Computed values

InAs (F-43m) with Hf on 3.12% of the In sites (5.6×10²⁰ cm⁻³), periodic array of neutral dopants, at the undoped r2SCAN+rVV10 lattice, no spin-orbit coupling | TASK on r2SCAN geometries (remark: not checked against measurements; dopant states pin the Fermi level, so the carrier count is an estimate) | share of the conduction band edge on Hf 0.6 % | spin splitting of the conduction band edge (minority minus majority) 0.018 eV